Computed values

Pyridine adsorbed on Mo native oxide, modeled as a-MoO3 with 4.1 OH/nm² (1.46 nm² periodic slab model) was studied in r2SCAN+rVV10 (remark: one patch of a glass that a learned potential made), where its Δμ_z of the cell on adsorption, with z along the outward normal and positive meaning positive end outward equals 0.74 e Å, its ZPVE contribution to the adsorption energy equals 0.08 eV and its harmonic entropy change of adsorption, ΔS_ads(250 °C, 1 bar) equals -177 J/(mol K).